Calculated properties

[r²SCAN+U] fresnoite-type Tl₂V₃O₈ (remark: the magnetic order is undecided): net magnetic moment = 0.1 μB/atom
[r2SCAN meta-GGA] eta-carbide-type Zr₄Pt₂O: net magnetic moment = 0.0 μB/atom
[r2SCAN meta-GGA] Ba₇Sr₈NbO₁₆ (space group R3̄m): net magnetic moment = 0.0 μB/atom
[r²SCANh] CaMg₂₃Zn₈S₃₂ (space group P4̄2m): net magnetic moment = 0.0 μB/atom
[r2SCAN meta-GGA] black dioptase (CuSiO3) (space group R-3): net magnetic moment = 0.0 μB/atom
[r2SCAN meta-GGA] CrRe₂O₈ (space group P3̄m1) (remark: the magnetic order is undecided): net magnetic moment = 0.2 μB/atom
[r²SCAN+rVV10] PbSnO₂ (space group Pmmn): net magnetic moment = 0.0 μB/atom
[r2SCAN meta-GGA] YMg₂Ga₄ (space group Immm): net magnetic moment = 0.0 μB/atom